polar orthorhombic (Pca21) HfO2 with La on 6.25% of the cation sites, Gd on 6.25% of the cation sites and compensating vacancies on 3.12% of the O sites, stress-free, one quasi-random Hf28La2Gd2O62 cell, single domain, axis 1 the long one and 3 along the polarization as counted from fluorite
functional: PBEsol
remark: not checked against measurements
elastic stiffness constant C44: 62 GPa
elastic stiffness constant C55: 63 GPa
elastic stiffness constant C66: 84 GPa

Si30C10O55H30 supercell representing OSG (SiCOH) with 1 terminal methyl per 3 Si, reaction Si-O + NH3 → Si-NH2 + H-O of one molecule with one Si-O bond, for one reaction site picked to give a low-energy product, where O joining 2 Si at 151° is displaced from Si bonded to 3 O and 1 C, breaking a 1.63 Å bond
functional: r2SCAN+rVV10
remark: barely checked against measurements; the glass is a bond-switching model; probably about 0.2 eV too low, to judge by coupled cluster on molecules
saddle-point energy (isolated molecule + pristine glass taken as zero): 1.12 eV
activation barrier ΔE‡ referenced to the molecule's most stable precursor state at the bond: 1.39 eV

a free-standing (101) film of 4 cation layers cut from anatase (I41/amd) TiO2, 2×1 cell, with 1 NH3 taken up on each face per 39 Å² cell
functional: r2SCAN+rVV10
remark: not checked against measurements; sensitive to the arrangement of H
ECoN in cation layer 1 (numbered from the side with the higher vacuum level): 5.3
ECoN in cation layer 2 (numbered from the side with the higher vacuum level): 5.9
ECoN in cation layer 3 (numbered from the side with the higher vacuum level): 5.9
ECoN in cation layer 4 (numbered from the side with the higher vacuum level): 5.3

the gas-phase reaction HfCl4 + Si(NH2)4 → Hf(NH2)Cl3 + SiCl(NH2)3, second reactant: a molecular model of an amino group; surface modeled: silicon nitride
functional: ωB97X-D3(BJ)
d(Hf–N) of the new bond in the first product: 2.00 Å
Mayer bond order of the new Hf-N bond in the first product: 1.21
first product's Hirshfeld charge on hafnium: 0.70 e
r_Si–Cl (new bond in product 2): 2.07 Å
Mayer bond order between the newly bonded Si and Cl atoms in the second product: 1.10
Hirshfeld charge on Si in the second product: 0.44 e

single Ca atom on freestanding pristine monolayer InSe
functional: r2SCAN+rVV10
remark: this method missed its lab check
E_ads at the most favorable site, referenced to the isolated atom, positive for binding: 2.94 eV
E_f at the lowest-energy site (μ_Ca = bulk Ca): -0.70 eV

reaction Ru(PhEt)(chd)* → Ru(chd)* + PhEt* on Ru(0001), PhEt: ethylbenzene, chd: 1,3-cyclohexadiene
functional: RPBE//rev-vdW-DF2
remark: this method puts whole depositions too far uphill
ΔE_rxn (species adsorbed separately): -2.08 eV

the aqueous cleavage of the Si-O bond of Si(OSiH3)(OH)F-OSiH3 (a cluster model of SiO2) by F⁻, 3 further explicit waters, etchant at 1 mol/L, associative path
functional: ωB97M-V/SMD//B3LYP-D4
remark: this method missed its lab check; the change with temperature is unreliable
Gibbs free energy barrier at 80 °C (largest rise from the reactants or any preceding minimum): 82.0 kJ/mol
decadic logarithm of the Eyring–Polanyi rate per bond in s⁻¹ at 80 °C with etchant at 1 mol dm⁻³: 0.7

amorphous SiO2 with a surface OH concentration of 4.1 × 10¹⁴ cm⁻², etch step (*O)3SiF + H(g) → (*O)2SiF• + *OH (H• breaking the Si-O back bond, from the O side), bonded neighbors of one Si in the initial state: F (1.58 Å), O (1.60 Å), O (1.61 Å), O (1.63 Å), lateral cell area 1.45 nm²
functional: r2SCAN+rVV10
remark: one patch of a glass that a learned potential made; one site of one small amorphous model; the reference surface relaxed to a lower form; the surface is metastable, as it has a lower form
zero-point correction to the activation barrier from the adsorbed state: -0.01 eV
ΔZPE‡ (separated reactants → TS): 0.03 eV
zero-point energy contribution to the adsorption energy prior to reaction: 0.05 eV
ZPE correction to the reaction energy (separated reactants → product): 0.24 eV

Ta,N-codoped polar orthorhombic Hf0.5Zr0.5O2 (Pca2₁) with Ta on 6.25% of cation sites and N on 3.12% of anion sites, σ = 0, Hf15Zr15Ta2O62N2 SQS (one configuration), homogeneous P reversal through Pbcm, O anions traversing the metal planes
functional: LDA
remark: not checked against measurements
polarization reversal barrier: 150.6 meV per formula unit
energy difference between the reversed and initial states at fixed dopant positions: 5.5 meV per formula unit
half of the polarisation reversal 2P_s along the c-axis: 66.7 μC cm⁻²

amorphous InGaZnO4, O atom (bonded to 1 In, 1 Ga and 1 Zn; 2.23 Å from the defect) at an O vacancy holding one H (charge -1; as H on metal; the missing O was bonded to 1 In, 1 Ga and 1 Zn; nearest metals Ga at 1.4 Å, In at 1.7 Å, Zn at 2.2 Å, Zn at 3.3 Å and In at 3.5 Å)
functional: HSE06 on r2SCAN geometries
remark: such values missed their lab check; a learned potential made the glass; metals trap two of the electrons, and in HSE06 such forms are almost never as stable as charge +1
¹⁷O quadrupolar coupling constant C_Q: 5.72 MHz

beta-Si3N4 (P63/m), P on Si's site, charge 0, spin 1/2, about C1 symmetry, nucleus: Si with 4 N at 1.72 to 1.74 Å, 3.13 Å from the atom with the most spin
functional: HSE06
remark: this charge is never the stable one
site spin magnetisation (Voronoi-cell integration): 0.029 electrons
PAW-sphere s spin population of the atom: 0.010 electrons
p-orbital spin population in the atom's PAW sphere: 0.014 electrons
d-orbital spin population in the atom's PAW sphere: 0.002 electrons

Al2O3, Al PKA, corundum-type, 190-atom simulation cell at 0 K, primary knock-on atom bonded to 6 O, launched towards one of them ~3° off the bond, 3° off the vector to a bonded neighbour, 115° from [0001], aimed 0.1 Å off the centre of the O atom 1.9 Å ahead
functional: r2SCAN molecular dynamics
remark: this method missed its lab check in oxides; from the kinematics of one head-on collision with a free atom
threshold Xe ion energy for any lasting displacement damage: 66.1 eV
E_min of electrons to transfer Ed (any surviving defect): 344 keV

Al on Ta's site in amorphous Ta36Si14N50, mean over sites
functional: PBEsol on r2SCAN geometries
remark: not checked against measurements; a learned potential made the glass; some hops don't start from their lowest state; only 1 site gave a value; sites were chosen for an easy hop of the host's atom
E_bind to an adjacent Ta vacancy (> 0 for attraction): -0.34 eV
jump barrier into an adjacent tantalum vacancy: 0.26 eV
vacancy-hop activation energy relative to Ta self-diffusion (migration barrier difference minus binding energy): -0.39 eV

LaPd2Al3 (P6/mmm), r2SCAN structure
functional: r2SCAN + spin-orbit coupling
ballistic conductance per unit area across the (0001) plane: 0.457 ×10¹⁵ S/m²
ballistic conductance per unit area across the (10-10) plane: 0.641 ×10¹⁵ S/m²
ballistic conductance per unit area across the (11-20) plane: 0.655 ×10¹⁵ S/m²
ballistic conductance per unit area across the (10-11) plane: 0.614 ×10¹⁵ S/m²

(100) surface of HfF4, reaction HfI3* + F* → Hf vacancy + HfFI3(g) at a top Hf atom (originally bonded to 6 F), 1.52 nm² supercell
functional: RPBE//r2SCAN+rVV10
remark: not checked against measurements
E_des of the etch product: -0.99 eV

gaseous CoBr, name: cobalt monobromide
functional: ωB97X-D3(BJ)
Co–Br interatomic distance: 2.237 Å

Ti substituting for Cu at the (101)[010] symmetric tilt grain boundary in θ-CuAl2, 1.08 at/nm² of solute
functional: PBEsol + Landauer transport
remark: the same calculation in r2SCAN missed its lab check on pure metals' clean boundaries; a lower structure of the clean boundary exists; may not be converged
additional specific resistance due to the solute: 0.166 fΩ m²
RA: 0.803 fΩ m²
mean electron reflection probability: 44.8 %
G/A (Landauer): 0.5581 ×10¹⁵ S/m²

atomic hydrogen adsorbed on molybdenum (110)
functional: rev-vdW-DF2
remark: this method missed its lab check
ΔEf (vs. H2(g)): -0.70 eV

the gas-phase ion-pair formation e⁻ + MgH(NMe2) → Mg(NMe2)⁺ + H⁻ + e⁻
functional: PBE0-D3(BJ)//ωB97X-D3(BJ)
remark: not checked against measurements; a ground state's spin is unsure
0 K thermochemical limit for the reaction: 8.96 eV

clean TiN(100) surface with an adsorbed Ta_5 cluster, most stable structure located, not reacted with the substrate
functional: r2SCAN+rVV10
remark: this method missed its lab check; the program warned about an electronic state
single-atom removal energy, referenced to an isolated adatom on the surface: 2.10 eV

HfO2 in the orthorhombic Pbcn structure, polar-phase (011) in-plane lattice, ε∥ = +1%, this phase in its lowest-energy epitaxial orientation
functional: HSE06 on r2SCAN+rVV10 geometries
remark: not checked against measurements
HOMO energy relative to the polar Pca2_1 film, anion-aligned: -0.32 eV
conduction band minimum relative to that of the polar Pca21 film (aligned at the anions): 0.11 eV

zinc-blende GaAs (F-43m), V_Ga-H_i pair, charge -1, spin 1/2, about Cs symmetry, nucleus: As with 4 Ga at 2.45 to 2.47 Å, 4.14 Å from the atom with the most spin, mean of 2 alike
functional: HSE06
remark: probably depends on the cell's size; the isotropic part lacks core polarization; in a test radical the isotropic part was over 25% off the all-electron value
isotropic part of the ⁷⁵As hyperfine interaction: 6.88 MHz
axial hyperfine interaction parameter b for ⁷⁵As (where A∥ = a + 2b): 9.97 MHz

GaN (10-10) surface, otherwise clean, reaction SiH3* + H* → SiH2* + H2(g) (elimination from an adsorbed fragment; the group's H leaves with the other site's H) at two bonded surface atoms (Ga-H and N-SiH3), 1.32 nm² supercell
functional: r2SCAN+rVV10
remark: not checked against measurements
E_rxn to fully separated products: 2.38 eV
pre-desorption reaction energy (to adsorbed products): 2.11 eV
energy of desorption of the gaseous product: 0.26 eV

amorphous indium gallium zinc oxide with an atomic ratio of In:Ga:Zn = 3:2:1, O atom (neighbours Ga at 1.93 Å (which has 4 O), In at 2.25 Å (6 O), Zn at 2.25 Å (5 O), In at 2.32 Å (5 O), In at 2.55 Å (6 O); 2.96 Å from the defect) at an O vacancy (charge +1; the missing O was bonded to 1 In, 1 Ga and 1 Zn; nearest metals In at 2.2 Å, Ga at 2.5 Å, Zn at 2.6 Å, Zn at 2.7 Å and In at 3.4 Å)
functional: LAK on r2SCAN geometries
remark: a learned potential made the glass; it may ionize in a larger cell; this form is never the stable one in HSE06
integrated s spin density within the atom's PAW sphere: 0.012 electrons
p-orbital spin population in the atom's PAW sphere: 0.025 electrons

gas-phase dissociation SnMeBr → SnBr + CH3
functional: B2GP-PLYP-D3(BJ)//ωB97X-D3(BJ)
remark: not checked against measurements
BDE at 0 K: 2.30 eV

defect-free O site near the all-amorphous interface of Al2O3 on InGaZnO4, 1.6 Å into the amorphous InGaZnO4 from interface 2, total charge +1, reaction: O-H → H on another O, sought towards the channel's middle
functional: r2SCAN
remark: one path at one site in one model; an end point may not be fully relaxed; may include a change elsewhere in the stack; the products have a lower arrangement; not checked against measurements
activation energy for the reverse reaction, Ea,r: 0.46 eV

Hf0.5Zr0.5O2 (polar orthorhombic, No. 29) doped with Sc and Nb on 12.5% and 12.5% of the cation sites respectively, fully relaxed, single Hf12Zr12Sc4Nb4O64 SQS
functional: r2SCAN
remark: not checked against measurements
⟨ε∞⟩: 5.06

Au(111) with 3.4 F per nm² on its terrace, etch step *AuF2 + *F → AuF3(g) (the Au is an adatom, and takes F from the terrace), 1.16 nm² cell
functional: RPBE//r2SCAN+rVV10
remark: not checked against measurements
energy of reaction with the products at infinite separation: 1.69 eV
energy change of the surface reaction up to the adsorbed products, without desorption: 0.39 eV
ΔE_des of the gaseous product: 1.30 eV

hafnon (HfSiO4), point defect Mo_Hf
functional: DD-RSH-CAM
remark: a further charge may be stable; the carriers may be the host's own; a charge may not be stable
lowest thermodynamically stable charge state: -4 e

gaseous Ga(MeCp), name: (methylcyclopentadienyl)gallium
functional: ωB97M-V without VV10//ωB97X-D3(BJ)
permanent dipole moment: 0.35 D

an isolated pair of neutral Cu and Mo atoms, lowest electronic state found
functional: scalar-relativistic r2SCAN
HOMO level at 0.3 Å separation: -4.32 eV
HOMO level at 0.35 Å separation: -3.88 eV
HOMO level at 0.4 Å separation: -4.02 eV
HOMO level at 0.45 Å separation: -4.17 eV
HOMO level at 0.5 Å separation: -4.22 eV
HOMO level at 0.6 Å separation: -4.51 eV

gas-phase negative ion formation via e⁻ + BiH2 → BiH⁻ + H
functional: B2GP-PLYP-D3(BJ)//ωB97X-D3(BJ)
remark: not checked against measurements
0 K thermochemical limit for the reaction: 0.87 eV